- EuIr4C4 in P42/nmc: PBE+U largest atomic spin magnetic moment 6.720 μ_B
- GaMn in Pm-3m: PBE (remark: not the ground state) largest atomic spin magnetic moment 3.087 μ_B